Formula, Symmetry, System, Method, Remark, E_vac − E_F [eV]
Ir, -, "slab model of the (0001) surface, t ≈ 13 Å, outermost Ir atoms replaced with Pt", TASK, -, 5.32
(010)-oriented Pd3AgTe surface, #11, 4.7 Å thick layer, HISS, -, 4.54
PdCuAsO, P4/nmm, "(100) surface, 3.9 Å film", LDA, -, 5.36
FePt2, I41/amd, "(001) surface, 17.2 Å film", PBEsol, -, 5.27
(11-20)-oriented Ti2PtAgAl2 surface, #187, 4.4 Å thick layer, HSE03, -, 4.52
Co3Ni, Pmmn, "(100) surface, 11.9 Å film", TM, -, 5.07
Co, -, "slab model of the (0001) surface, ca. 10 Å thick", r2SCAN, -, 5.02
Mn2ZnC, -, "slab model of the (11-20) surface, thickness: approx. 8 Å, indexing: ordered cell", r2SCAN, doubtful, 4.15
(100)-oriented CaMnRuSi2 surface, #119, 6.0 Å thick layer, BEEF-vdW, -, 4.24
(110)-oriented TiW4 surface, #87, 19.9 Å thick layer, PBEsol, -, 4.19
BaRh2In, -, "(10-10) film, about 12 Å thick (on the ordered crystal's own axes)", r2SCAN, -, 2.89
(101)-oriented Nb2Pd surface, #140, 6.0 Å thick layer, AM05, -, 3.90
(10-10)-oriented PtB surface, #164, 8.0 Å thick layer, HSE06, doubtful, 5.45
(110)-oriented AgSn4Se5 surface, #87, 13.0 Å thick layer, PBEsol, -, 4.51
(010)-oriented Pd3Ge surface, #62, 7.8 Å thick layer, SG4, -, 4.32
Nb3Br8, -, "neutral Nb vacancy in a sheet, 33-atom cell", PBEsol, doubtful, 4.56